Q: What does binary-encounter-Bethe (BEB) theory on Hartree-Fock orbitals with an ωB97M-V threshold give for gaseous SbCl2(NEtMe) (name: dichloro(ethylmethylamido)antimony) (remark: not checked against measurements)?
A: The electron impact energy at maximum σ_ion is 71 eV.

Task: estimate the r²SCAN result for He bound to the Hf vacancy in cubic HfN in Fm3̄m (He in 6-fold N coordination).
Answer: nearest He–N separation 2.35 Å and distance from He to the nearest ideal Hf lattice site (vacant) 0.00 Å